Calculated properties

Formula	Space group	System	Method	Remark	Result
CuMgO2	No. 156	P3m1 chemical order, 38% hetero-pairs	LDA	doubtful	energy relative to the P3m1 order with 25% unlike pairs -74.25 meV/atom
Mo3W2	No. 12	uniaxial strain ∥ [001]: +1%	GGA-PBE	-	volume 16.0 Å³/atom
γ-CuTi-type AgZr	-	-	r²SCAN	-	density of states within about 0.2 eV of the Fermi level 0.540 states/eV per atom; mean Fermi velocity 5.066 10⁵ m/s
Bi4IO4P	No. 12	-	SevenNet-0 (machine-learned potential)	-	lowest optical phonon at the zone centre (negative if imaginary) -43.97 cm⁻¹
K2CO3	P63/mmc	-1.5% uniaxial strain along [0001]	GGA-PBE	without LO-TO splitting	top optical phonon 1373 cm-1
MoSTe	R3m	-0.8% biaxial strain in the (0001) plane	LDA	-	energy relative to the unstrained cell 2.001 meV/atom; mean in-plane stress, positive in tension -1.821 GPa
BaCaO6Zr2	No. 121	-	GGA-PBE	-	density 5.323 g/cm³; mean distance to the nearest neighbour 2.216 Å; lattice constant a 5.809 Å; lattice constant c 8.428 Å; mean distance from the Ca site to its 8 nearest neighbours 2.695 Å
GeSi2N4	Pm	+3% uniaxial strain along [100]	GFN1-xTB (tight binding)	-	volume 11.9 Å³/atom